DFT results

amorphous SiO2 with 4.1 OH per nm², band of the O-H stretch of weakly hydrogen-bonded OH bonded to Hf and Si (one mode per cell) at the reacting site after the step O-H* + O-Hf(OMe)3* → (O)2Hf(OMe)2* + MeOH (earlier: Hf(OMe)4 monomer binds at O-H and loses OMe as MeOH), 1.5 nm² cell by r²SCAN+rVV10 (remark: such values missed their lab check in r2SCAN+rVV10; one small patch, and a learned potential made the glass; the product may have lower forms) => harmonic frequency ω 3715 cm-1, harmonic wavenumber after deuteration (H → D) 2704 cm-1